1. SnGa6Zn (P-1, #2): r²SCAN ħω_p (intraband, unscreened) 9.70 eV, minimum Drude plasma frequency over polarization directions 8.52 eV, lowest-energy plasmon 13.53 eV, localized surface plasmon resonance quality factor −ε_1/ε_2 at 633 nm 0.77, solar absorptance of an opaque sample 16 %, visible light transmittance of a 10 nm film 9 %